DFT results

amorphous TiO2 with 4.1 OH per nm², reaction O-H* + Hf(NMe2)4 → O-Hf(NMe2)3* + HNMe2 (Hf(NMe2)4 = tetrakis(dimethylamido)hafnium) at a full inhibitor layer of ethanol (bound by EtOH + OH* → C2H5O* + H2O; 4.1 per nm²), less one molecule per cell,, 1.46 nm² cell, gas at 10 Pa by transition-state theory on rev-vdW-DF2//r²SCAN+rVV10 (remark: not checked against measurements; one patch of a glass that a learned potential made; with estimated vibrations) → log10 of the surface reaction rate constant relative to the adsorbed state, k in s⁻¹, T = 250 °C 1.0
Ru at the coincidence interface of Cu(111) with Ru(0001), one solute atom per 0.72 nm², matched at 13:12 surface cells, rotated by 16.1°, Ru strained by -2.7% and -2.7% by RPBE (remark: not checked against measurements; an idealized interface, with no sites tried inside the Ru) → E_seg at the most favorable segregation site, relative to a substitutional site in bulk Cu (negative if bound) -0.40 eV
interfacial O in the Cu(111)/N-TiN(111) coincidence interface (N-terminated TiN), substituting for Cu 1.7 Å from the interface plane, one solute atom per 0.66 nm², matched at 4:3 surface cells, rotated by 30°, TiN strained by -2.4% and -2.4% by r²SCAN (remark: not checked against measurements; an idealized interface, with no sites tried inside the TiN) → ΔE_seg from a bulk Cu interstitial site (negative = attractive) -0.40 eV
quartz (SiO2) in P3_221, no. 154, iridium substituting for silicon, net spin 1 μB at charge -2 and 2 μB at charge -3, in a metastable form at charge -2 by HISS (remark: the spin is unsure; an unsure charge correction; this method missed its lab check) → (2-/3-) level relative to the valence band maximum 7.26 eV, (2-/3-) level's depth below the conduction band minimum 1.71 eV
rhombohedral Co3ZrB2 in R-3m, no. 166, r2SCAN structure by r²SCAN with spin–orbit coupling → areal ballistic conductance for transport normal to the (0001) plane 0.626 ×10¹⁵ S/m², areal ballistic conductance for transport normal to the (10-10) plane 0.294 ×10¹⁵ S/m², areal ballistic conductance for transport normal to the (11-20) plane 0.293 ×10¹⁵ S/m², areal ballistic conductance for transport normal to the (10-11) plane 0.474 ×10¹⁵ S/m²
cubic CdS in F-43m, no. 216, glide on (111) with slip vector 1/2[1-10], in the shuffle set by r²SCAN → length of the slip vector, b 4.156 Å
bare W(110) surface, ordered monolayer of the alkyne C20H38 (R-C≡CH → RCC* + ½ H2, R = octadecyl), 4.72 molecules per nm², 1 per cell by r²SCAN+rVV10 on rev-vdW-DF2 geometries (remark: not checked against measurements) → reaction energy per molecule relative to the uncoated surface and gas-phase molecules (negative = favorable) -5.48 eV, substrate workfunction (WF) before SAM deposition 5.02 eV
reaction Ti(N(CH3)2)2(NH)* → Ti(HN(CH3)2)(N(CH3)2)N* on N/Ti-terminated TiN(100) by harmonic transition-state theory on r²SCAN+rVV10//rev-vdW-DF2 (remark: the same calculation in rev-vdW-DF2 missed its lab check on barriers) → log10 k_fwd (s⁻¹) at 200 °C -6.4, log10 k_fwd (s⁻¹) at 300 °C -3.0, log10 k_fwd (s⁻¹) at 400 °C -0.6, log10 kr (s⁻¹) for the reverse reaction at 300 °C 7.1
gas-phase dissociative ionization e⁻ + SiH2F(NsBu2) → SiH2F + NsBu2⁺ (rearranged) + 2 e⁻ by r²SCAN-D4//ωB97X-D3(BJ) (remark: not checked against measurements) → thermodynamic threshold (T = 0 K) 8.43 eV
H-covered Si(110), reaction Ge2H6(g) + H* → GeH3* + GeH4(g) (exchange with a surface group; the molecule's Ge atom gives one of its own H atoms to the leaving group, and takes the surface's) at a surface Si atom, 1.25 nm² cell by RPBE//r²SCAN+rVV10 (remark: not checked against measurements; a lower path may exist) → activation energy from the adsorbed state 1.40 eV, ETS − E(separated reactants) 1.55 eV, reverse activation energy from the adsorbed products 1.24 eV, overall activation energy, largest rise from any state to a later one, with desorption included 1.71 eV
amorphous In-Ga-Zn-O (In:Ga:Zn = 1:3:2), Zn atom (bonded to 5 O; 3.61 Å from the defect) at an O vacancy holding two H (charge 0; as two H on metals; the missing O was bonded to 2 In, 1 Ga and 1 Zn; nearest metals In at 1.6 Å, Ga at 1.8 Å, Zn at 2.7 Å, In at 3.3 Å and Ga at 3.8 Å) by LAK on r²SCAN geometries (remark: such values missed their lab check; a learned potential made the glass; the structure isn't a minimum in HSE06; includes a lasting rearrangement of the glass) → C_Q(⁶⁷Zn) 9.9 MHz
YOsB4 in Pbam, r2SCAN structure, axes c < a < b by HSE06 + Boltzmann transport with a constant mean free path (remark: the same calculation in r2SCAN missed its lab check) → weak-field ordinary Hall coefficient at 295 K with the magnetic field along the a axis -8.30 ×10⁻¹⁰ m³/C, weak-field ordinary Hall coefficient at 295 K with the magnetic field along the b axis -10.1 ×10⁻¹⁰ m³/C, ordinary Hall resistivity per unit field ρH/B at 295 K for weak B along c (negative for electron-like conduction) -10.5 ×10⁻¹⁰ m³/C, ordinary RH at 295 K (low-field limit, directional average, negative if electron-like) -9.65 ×10⁻¹⁰ m³/C